low-density amorphous structure of InGaZnO4 at 5.24 grams per cubic centimetre, Zn atom (bonded to 4 O; 2.81 Å from the defect) at interstitial H (charge -1; as H on metal; nearest metals Ga at 1.6 Å, Zn at 2.4 Å, Zn at 2.4 Å, Zn at 2.8 Å and In at 3.0 Å) by r²SCAN (remark: such values missed their lab check; a learned potential made the glass; usually not the lowest form at this charge) → QCC C_Q for Zn-67 23.2 MHz, EFG asymmetry parameter η 0.62
In-Ga-Zn oxide (amorphous, 1:1:2 metal atomic ratio), Zn atom (bonded to 4 O; 3.05 Å from the defect) at interstitial H (charge -1; as H on metal; nearest metals Zn at 1.7 Å, Ga at 1.7 Å, Zn at 2.9 Å, Zn at 3.0 Å and In at 3.3 Å) by r²SCAN (remark: such values missed their lab check; a learned potential made the glass; usually not the lowest form at this charge; includes a lasting rearrangement of the glass) → QCC C_Q for Zn-67 33.0 MHz, EFG asymmetry parameter η 0.07